We ran LAK on r²SCAN geometries on an O atom (bonded to 3 Ga; 2.87 Å from the defect) at an O vacancy (charge 0; the missing O was bonded to 2 Ga and 1 Zn; nearest metals Ga at 1.2 Å, Ga at 1.5 Å, Zn at 2.7 Å, Ga at 3.5 Å and Zn at 3.6 Å) in amorphous Ga-Zn oxide (Ga:Zn = 2:1) (remark: such values missed their lab check; a learned potential made the glass; includes a lasting rearrangement of the glass) and found that its ¹⁷O quadrupolar coupling constant C_Q is 5.53 MHz.

When an O atom (bonded to 3 Ga; to 1 In and 3 Ga without the defect; 2.59 Å from the defect) at an O vacancy holding one H (charge -1; as H on metal; the missing O was bonded to 2 In and 1 Ga; nearest metals In at 1.6 Å, Ga at 1.8 Å, In at 2.5 Å, Ga at 3.1 Å and Ga at 3.3 Å) in amorphous In-Ga-O with In:Ga = 1:2 is calculated with r²SCAN (remark: such values missed their lab check; a learned potential made the glass; metals trap two of the electrons, and in HSE06 such forms are almost never as stable as charge +1), the ¹⁷O quadrupolar coupling constant C_Q is 3.78 MHz and the η (EFG) is 0.50.